{"formula": "reaction Rh(C2H4)2(Cp)* → Rh(C2H4)2* + (Cp)* on Rh(211) precovered with 1.7 (Cp) per nm²", "case": "1.78 nm² surface supercell", "xc": "harmonic transition-state theory on rev-vdW-DF2", "remark": "this method missed its lab check on clean surfaces' barriers; the saddle has no imaginary mode on a rigid slab; the search may have missed a lower arrangement of the layer; the saddle is mainly another motion than the bond's breaking; may be too fast, as any rise to the separated fragments isn't counted", "log10(reaction probability per collision from the gas) at 300 °C, site blocking by the layer ignored": 0.0}
{"formula": "dissociation step *SiH(CH3)3 → *SiH(CH3)2 + *CH3 on F/Ru(0001) with 11.8 F atoms per nm² already on the surface", "case": "1.02 nm² surface supercell", "xc": "r²SCAN+rVV10//rev-vdW-DF2", "remark": "the same calculation in rev-vdW-DF2 missed its lab check on clean surfaces' barriers; only an estimate, as no saddle converged; the clean surface's value is doubtful", "transition-state destabilization relative to the clean surface, both energies referenced to the gas (positive = less stable) [eV]": 0.72}
{"formula": "OH-terminated α-cristobalite SiO2(101) with 4.9 single Si-OH groups per nm²", "case": "band of the Si-O stretch of O bonded to B and Si (mixed with the B-O stretch of OH bonded to B and Hf; one mode per cell) at the reacting site after the step B-O-H* + HfCl4 → B-O-HfCl3* + HCl (earlier: BCl3 binds at O-H and loses Cl as HCl, then H2O replaces the grafted group's Cl with OH, releasing HCl (twice)), 1.6 nm² supercell", "xc": "DFT (PBEsol)", "remark": "not checked against measurements; the product may have lower forms; rough, from few k-points", "infrared intensity per cell, sum of the two in-plane polarizations [km/mol]": 60}
{"formula": "contact between two (0001) faces of VSi2 in the C40 structure with 7 oxygen atoms per square nanometer in between", "case": "stack given from the bottom upwards, close-packed rows aligned", "xc": "LDA + Landauer transport", "remark": "the same calculation in r2SCAN missed its lab check on sharp joins of pure metals; an idealized interface; its magnetic state is unsure; a lower structure may exist", "Sharvin-corrected specific resistance [fΩ m²]": 3.01, "average electron reflection coefficient [%]": 57.0, "area-normalised Landauer conductance, G/A [×10¹⁵ S/m²]": 0.1892}
{"formula": "hydroxylated (0001) surface of α-Al2O3 with a bridging OH density of 15.3 nm⁻²", "case": "reaction O-H* + Ir(acac)3 → O-Ir(acac)2* + Hacac (first ligand exchange), surface cell area 1.37 nm²", "xc": "r²SCAN+rVV10", "remark": "not checked against measurements; a bond of the adsorbed molecule has already changed; a structure isn't fully relaxed", "adsorption energy before reaction (negative if bound) [eV]": -0.99}
{"formula": "the aqueous reaction Si(NH2)(SiH3)2(NHSiH3) + H3PO4 → SiH3(NH2) + Si(NH2)(SiH3)2(OP(O)(OH)2)", "case": "undissociated molecules at 1 mol/L in pure water, no explicit solvent", "xc": "ωB97M-V/SMD//B3LYP-D4", "remark": "checked against only a few measurements", "ΔrG(25 °C) [kJ/mol]": -44.1, "electronic energy of reaction [kJ/mol]": -58.4}
{"formula": "MoO2Br2* → MoO2Br* + Br* on Mo(110) precovered with 3.6 C2H5/nm²", "case": "1.12 nm² surface supercell", "xc": "r²SCAN+rVV10//rev-vdW-DF2", "remark": "the same calculation in rev-vdW-DF2 missed its lab check on clean surfaces' barriers; the layer rearranges into a higher form than its reference, and a lower one may exist; the saddle has no imaginary mode on a rigid slab", "reaction barrier measured from the adsorbed reactant [eV]": 0.45}
{"formula": "reaction HfHCp(NH)* → HfCp(NH)* + H* on Hf/N-terminated HfN(100)", "xc": "harmonic transition-state theory on rev-vdW-DF2", "remark": "this method missed its lab check on barriers", "log10 of the forward rate constant in s⁻¹ at 200 °C": 1.1, "log10 of the forward rate constant in s⁻¹ at 300 °C": 3.3, "log10 of the forward rate constant in s⁻¹ at 400 °C": 4.8, "log10 of the reverse rate constant in s⁻¹ at 300 °C, per site at unit coverages": 9.3}
{"formula": "CHCCH(CH)O on the (100) surface of iridium", "xc": "optB88-vdW//rev-vdW-DF2", "remark": "the same calculation in rev-vdW-DF2 missed its lab check", "reaction energy to form it from the gases CH4, H2O and H2 [eV]": 4.02}
{"formula": "bare wurtzite ZnO(10-10)", "case": "ordered monolayer of the thiol C6H5F9S (R-SH → RS* + H*, R = 1H,1H,2H,2H-perfluorohexyl, H* on a surface anion), packing density 2.39 molecules/nm², 2 per supercell", "xc": "r²SCAN+rVV10 on rev-vdW-DF2 geometries", "remark": "this kind of calculation missed its lab check; such changes were mostly too negative", "ΔWF upon coating (vacuum-level offset, band bending not included) [eV]": 0.00}
{"formula": "bare Nb(110) surface", "case": "ordered monolayer of the thiol C4H10S (R-SH → RS* + ½ H2, R = butyl), packing density 3.72 molecules/nm², 2 per supercell", "xc": "r²SCAN+rVV10 on rev-vdW-DF2 geometries", "remark": "not checked against measurements", "grafting energy per molecule from the vapour onto the ungrafted surface (favourable when negative) [eV]": -3.25, "φ (uncoated substrate) [eV]": 4.68}
{"formula": "O adatom on Au(100)", "xc": "r²SCAN+rVV10", "remark": "not checked against measurements", "energy change on adsorbing an isolated atom on the surface (negative if bound) [eV]": -2.841}
{"formula": "InGaZnO4 (R3m) with [Sn_Zn] = 4.9×10²⁰ cm⁻³ (4% of all Zn sites)", "case": "crystalline, separate Ga and Zn layers, periodic dopants (q = 0), undoped r2SCAN cell, w/o SOC", "xc": "LAK on r²SCAN geometries", "remark": "the same calculation in HSE06 missed its lab check", "calculated bandgap shift upon doping, measured between the host-like band edges [eV]": -0.080}
{"formula": "TiO2(101) (anatase), bare", "case": "reaction SiH2Cl2 → SiH2Cl* + Cl* (dissociative adsorption), 1.16 nm² surface cell", "xc": "RPBE//r²SCAN+rVV10", "remark": "r2SCAN+rVV10 missed its lab check on barriers; other bonds change too", "E_act (adsorbed reactants → TS) [eV]": 0.23, "ETS relative to the separated reactants [eV]": 0.52, "ΔE‡_rev (from an intermediate) [eV]": 0.61, "maximum cumulative rise in energy from any state to a later one on the reaction profile, net of any dips [eV]": 0.52}
{"formula": "amorphous As2Se3", "case": "one CO molecule, at one cell's bottleneck, centred 2.27 Å from the nearest atom of the undisturbed glass, closest contact C to As 2.84 Å", "xc": "r²SCAN on r²SCAN+rVV10 geometries", "remark": "not checked against measurements; a learned potential made the glass; one of the path's saddles is unconfirmed, so the barrier may be too low; a lower path may be missing", "bottleneck energy of the easiest permeation path through the glass, relative to the permeant in vacuum [eV]": 0.94, "bottleneck energy of the easiest diffusion path through the glass, relative to the most stable site [eV]": 0.95}
{"formula": "S at a subsurface interstitial site of Pt(111)", "case": "energetically most favourable site 2.15–4.3 Å into the slab, at 2.1 S atoms per square nanometre", "xc": "RPBE on rescaled rev-vdW-DF2 geometries", "remark": "the same calculation in rev-vdW-DF2 missed its lab check on pure metals; in this small cell a structure with slid planes lies lower", "E_abs(S) relative to gas-phase H2S minus H2 (negative = energetically favorable) [eV]": 2.55, "relative energy vs. surface S [eV]": 4.10}
{"formula": "amorphous Ga-Zn oxide (Ga:Zn = 2:1)", "case": "Zn atom (bonded to 4 O; 3.69 Å from the defect) at an O vacancy (charge +2; the missing O was bonded to 2 Ga and 2 Zn; nearest metals Ga at 2.1 Å, Zn at 2.2 Å, Ga at 2.4 Å, Ga at 3.5 Å and Zn at 3.5 Å)", "xc": "r2SCAN meta-GGA", "remark": "not checked against measurements; a learned potential made the glass; includes a lasting rearrangement of the glass; without the cell's charged background, about 0.2 eV higher per unit of positive charge; with the core hole its sign may differ", "Zn 1s XPS binding energy shift (initial-state approximation) referenced to the mean of all Zn sites in the defect-free film [eV]": 0.20, "ΔEB(Zn 1s, initial state) with respect to the same site in the defect-free cell [eV]": -0.43}
{"formula": "rock-salt MgO with 4 Sc for Mg and 2 Mg vacancies in 16 formula units", "case": "lowest arrangement found, stress-free, space group C2/m, pseudocubic axes a ≤ b ≤ c, single domain at 0 K and fixed strain", "xc": "DFT (PBEsol)", "remark": "the same calculation in r2SCAN+rVV10 missed its lab check; r2SCAN+rVV10 misses the rise in permittivity seen in real (Be,Mg)O films", "isotropic average of the static dielectric tensor": 13.9, "static k-value in the a direction": 13.9, "static permittivity in the b direction": 13.9, "εc(0)": 13.9}
{"formula": "Si", "case": "titanium in an interstitial position, charge 0, spin 1, about C3v symmetry, nucleus: Si with 4 Si at 2.33 to 2.36 Å, 4.8 Å from the atom with the most spin, mean of 3 alike", "xc": "HSE06 hybrid DFT", "remark": "the ground state is unsure", "Voronoi spin population of the atom [electrons]": 0.006, "s-projected spin magnetization within the atom's PAW sphere [electrons]": 0.003, "d-orbital spin population in the atom's PAW sphere [electrons]": 0.001}
{"formula": "an extra Ga atom in amorphous Ru50Zr50", "case": "relaxed from the largest voids, mean over sites", "xc": "RPBE on r²SCAN geometries", "remark": "not checked against measurements; a learned potential made the glass", "E_sol (ref. bulk Ga) [eV]": -0.52, "solution energy at the saddle point of the lowest-barrier hop, relative to bulk Ga [eV]": 0.52}
{"formula": "surface step Al(CH3CH(CH2)CH3)* + H* → Al* + CH3CH(CH3)CH3* on the Al-terminated NiAl(100) surface", "xc": "rev-vdW-DF2", "Al-C bond length in the transition state (breaking bond) [Å]": 2.22, "C-H separation at the saddle point for the nascent bond [Å]": 1.55, "magnitude of the imaginary frequency at the transition state in the rigid-slab approximation [cm-1]": 1400, "net Bader charge on the adsorbate in the activated complex [e]": -0.37, "zero-point energy correction to the forward activation energy [eV]": -0.03}
{"formula": "amorphous-phase In2O3", "case": "O atom (bonded to 3 In; 2.05 Å from the defect) at interstitial H (charge -1; as a hydroxyl; nearest metals In at 2.5 Å, In at 2.6 Å, In at 2.7 Å, In at 2.9 Å and In at 3.0 Å)", "xc": "LAK on r²SCAN geometries", "remark": "such values missed their lab check; a learned potential made the glass; it may ionize in a larger cell; metals trap two of the electrons, and in HSE06 such forms are almost never as stable as charge +1", "oxygen-17 quadrupolar coupling C_Q [MHz]": 3.05}
{"formula": "an In vacancy near the interface of Al2O3 on In0.5Ga0.5As(110)", "case": "7.0 Å into the In0.5Ga0.5As from interface 2, the lower (110) face of In0.5Ga0.5As against Al2O3, at a site bonded to 4 As", "xc": "HSE06 hybrid DFT", "remark": "one site in one model; a metastable level; this method missed its lab check", "(-1/-2) charge transition level above the VBM of amorphous Al2O3 [eV]": 3.76, "thermodynamic transition level (-1/-2), energy below the conduction band minimum of amorphous Al2O3 [eV]": 1.68}
{"formula": "F-doped amorphous In-Zn-O (one F_O, In:Zn = 1:1)", "case": "O site originally coordinated by Zn (1.95 Å) and two In (2.05 and 2.11 Å)", "xc": "HISS", "remark": "a learned potential made the glass; not checked against measurements; one site in one model; includes a lasting rearrangement of the glass", "Fermi level, counted upwards from the conduction band minimum, at which the ion takes two electrons and parts into a neutral O vacancy and a distant ion (charge +1) [eV]": 0.56}